formula	symmetry	system	functional	result
Hf2CS2	R3m	no spin	r²SCAN+rVV10	heat of formation -1.2 eV atom⁻¹
monoclinic nickel titanium sulfide NiTi2S4	C2/m, monoclinic	-	HSE06	theoretical direct band gap 0.56 eV